DFT results

When pyrite-type MgSe$_{2}$ is calculated with r2SCAN+rVV10, the magnetic moment is 0.0 Bohr magnetons per atom.

We ran DFT (r2SCAN) on Zr$_{3}$TiO (Pm$\bar{3}$m) and found that its calculated bandgap is 0.0 eV.

When the (0 1 0) surface of Na$_{2}$LiP$_{3}$O$_{9}$·4H$_{2}$O (P$\bar{1}$) is calculated with r2SCAN+rVV10, the surface energy is 0.3 J/m2.

We ran r2SCAN+rVV10 on Ag$_{3}$BiTe$_{4}$ (C2/m) and found that its formation energy per atom is -0.1 eV per atom.